BLYP run on Sr2VGeO6 (space group Fm-3m) finished: magnetization M = 0.10 μB/atom
SG4 run on BaAg2Pd (space group Cmcm), (100) biaxial strain, ε = +1.6% finished: atomic volume = 24.3 Å³/atom
HSE06 run on In2AlP3 (space group C2/m), +0.75% biaxial strain in the (001) plane finished: theoretical electronic band gap = 0.00 eV
r2SCAN run on Ti4Co2CuIn4 (space group P2/m) finished: atomic volume = 17.1 Å³/atom
MS-B86bl run on CoIr3 (space group Pm-3m) finished: atomic volume = 13.1 Å³/atom
PBEsol run on Ti2Nb3CrN6 (space group P3m1) finished: magnetization M = 0.17 μB/atom
r2SCAN+D3(BJ) run on Sr2TeI2 (space group R-3m) finished: single-crystal elastic constant C13 = 9.07 GPa, single-crystal elastic constant C33 = 20.32 GPa, single-crystal elastic constant C44 = 6.82 GPa, Poisson's ratio (Hill) = 0.264
PBEsol run on Co2GeSi (space group Pmma) finished: theoretical density = 7.731 g/cm3, nearest-neighbor distance averaged over all atoms = 2.356 angstrom, unit cell dimension a = 4.406 angstrom, unit cell dimension b = 4.405 angstrom, c = 4.839 angstrom, ⟨d⟩ from the Co site to its 6 NNs = 2.378 angstrom
r2SCAN run on Ce3Co2Zn2 (space group C2/m) finished: DOS near EF (about ±0.2 eV) = 1.631 states/eV per atom
MS-PBEl run on RaP2O6 (space group P-31m) finished: effective mass of electrons = 0.50 m0
r2SCAN run on Tm2O2Te (space group P-3m1) finished: magnetization M = 0.71 μB/atom
LDA run on Cr4TiSe8 (space group P-3m1) (remark: doubtful: it includes the strain energy of another functional's geometry) finished: E_form = -0.54 eV atom⁻¹